First-principles data

r2SCAN+U predicts that Tl2NiPdF6 (thallium nickel palladium fluoride) (P4/mmm, tetragonal) has a total magnetic moment per atom of 0.00 μB/atom.
PBE predicts that fluorite-type lutetium dihydride (Fm-3m, cubic) has a total magnetic moment per atom of 0.00 μB/atom.